{"compound": "epsilon-tantalum(III) nitride", "space_group": "P-62m", "system": "single aluminum impurity atom", "method": "r2SCAN", "E_sol(Al_N) [eV]": 6.87, "solution energy of Al on the N site at saturation [eV]": 7.80, "Al_N defect relaxation volume ΔV_rel [Å³]": 14.3}